According to hybrid DFT (HSE06), Feᵢ in β-N₄Si₃ (net spin 4 μB at charge +2 and 3 μB at charge +1) (remark: such barriers missed their lab check, and real ones can be far lower) has a classical hole capture barrier at charge +1 from the configuration coordinate diagram of 0.29 eV and a hole capture barrier from Marcus theory (initial charge state +1) of 0.30 eV.
At the DFT (r2SCAN) level, S on O's site in monoclinic HfO2 [P21/c] (on the O site with 3 Hf neighbours at a mean 2.08 Å, net spin 1 μB at charge +3 and 0 μB at charge +2) (remark: it has rearranged away from the named sites; one charge is never the lowest (negative U); the host also self-traps holes; such barriers missed their lab check, and real ones can be far lower) shows a classical hole capture barrier at charge +2 from the configuration coordinate diagram of 0.24 eV.
According to HISS, the Hᵢ-V_{Ga} associate in wurtzite GaN (net spin 2 μB at charge 0 and 1 μB at charge -1) (remark: the spin is unsure; from an extrapolated curve; such barriers missed their lab check, and real ones can be far lower) has a classical electron trapping barrier from configuration-coordinate potential energy curves, defect charge 0 before capture of 0.80 eV and a classical hole capture barrier at charge -1 from the configuration coordinate diagram of 0.44 eV.
According to hybrid DFT (HSE06), Ca_{Si} in 4H-CSi (on the quasi-cubic site of Si, net spin 1 μB at charge -1 and 0 μB at charge -2) (remark: from an extrapolated curve; such barriers missed their lab check, and real ones can be far lower) has a classical hole capture barrier at charge -2 from the configuration coordinate diagram of 1.16 eV.
According to HISS, S_{O} in alpha-quartz O₂Si (net spin 1 μB at charge +1 and 0 μB at charge 0) (remark: such barriers missed their lab check, and real ones can be far lower) has a classical hole capture barrier at charge 0 from the configuration coordinate diagram of 0.30 eV and a hole capture barrier from Marcus theory (initial charge state 0) of 0.25 eV.
At the HISS level, N_{O} in monoclinic Ga₂O₃ (on the O site with 4 Ga neighbours at a mean 2.01 Å, net spin 1 μB at charge 0 and 0 μB at charge -1, in a metastable form at charge 0) (remark: the host also self-traps holes; from an extrapolated curve; such barriers missed their lab check, and real ones can be far lower) shows a classical hole capture barrier at charge -1 from the configuration coordinate diagram of 0.29 eV.
According to HISS, the Hᵢ-Se_{Si} associate in c-Si (net spin 0 μB at charge +1 and 1 μB at charge 0) (remark: depends on the cell's size; from an extrapolated curve; such barriers missed their lab check, and real ones can be far lower) has a classical electron trapping barrier from configuration-coordinate potential energy curves, defect charge +1 before capture of 0.00 eV.